Simulation summary

GGA-PBEsol predicts that a neutral Co interstitial in IrCoSi4 [R-3m] (24-atom cell, from the pure elements) has a formation energy of -0.26 eV.

GGA-PBE predicts that a neutral C vacancy in HfZrC2 [R-3m] (28-atom cell) has a density of states within about 0.4 eV of the Fermi level of 0.195 states/eV per atom.

AM05 predicts that wurtzite AlSb (10-10) (3.8-Å-thick slab) has an electron affinity of 3.11 eV. In the lab, AlSb (zincblende, F-43m) shows an electron affinity of 3.6 eV (300 K).

PBE+D3 predicts that Li<sub>2</sub>H<sub>4</sub>O<sub>2</sub>BrCl [No. 11] (remark: doubtful) has a hole mass (harmonic mean over directions) of 1.453 m_e.

SCAN gives the (110) surface of NaBS2 [P21/c] (8.5 Å film) an ionization potential of 5.32 eV.

MACE-MPA-0 (machine-learned potential) gives Sn<sub>8</sub>Se<sub>3</sub>S<sub>5</sub> [No. 8] (remark: doubtful: it includes the strain energy of another functional's geometry) a formation energy of -0.44 eV per atom.

PBEsol+D3(BJ) gives NaAgO<sub>2</sub> (100) [No. 12] (5.6-Å-thick slab) an electron affinity of 4.89 eV.

GGA-PBEsol predicts that a neutral S-on-Co antisite in costibite CoSbS [Pmn21] (24-atom cell) has a density of states within about 0.4 eV of the Fermi level of 0.304 states/eV per atom.

GGA-PBEsol gives CsKF<sub>2</sub> [No. 123] (remark: doubtful: the cell and its end members may not have kept one structure) an energy of mixing from CsF and KF in the Fm-3m structure of 50.97 meV/atom.

vdW-DF-cx predicts that As substituting for Se (site 2 of 3) in In2Ga2SSe3 [P3m1] (8.33% As) (remark: doubtful) has a net spin moment of the cell of 0.359 μB and a largest spin moment on one atom of 0.058 μB.

GGA-PBEsol predicts that α-CsHF<sub>2</sub> [No. 140] has a mean electronic relative permittivity of 2.161, a long-wavelength refractive index (mean over directions) of 1.470 and a birefringence (extraordinary less ordinary index) of 0.002.

DFT-LDA gives the (111) surface of Cs2SnI6 [Fm-3m] (13.9 Å film) a surface energy of 0.12 J/m².

DFT-LDA predicts that the neutral point defect Al<sub>Pd</sub> in PdNiAl<sub>3</sub> [No. 156] (periodic cell with 30 atoms) has a mean outward shift of the defect site's first shell of neighbours of 0.039 Å and a largest shift of a host atom of 0.152 Å.

DFT-LDA predicts that the neutral point defect Li<sub>i</sub> in CuAu-ordered InGaSb<sub>2</sub> (periodic cell with 32 atoms) has a largest shift of a host atom of 0.062 Å.

HSE06@PBE gives LiCa<sub>4</sub>B<sub>3</sub>N<sub>6</sub> [No. 229] a theoretical band gap of 3.42 eV.

GGA-PBEsol gives Hf2Ag [I4/mmm] a density of states within about 0.2 eV of the Fermi level of 0.415 states/eV per atom and a mean Fermi velocity of 4.666 10⁵ m/s.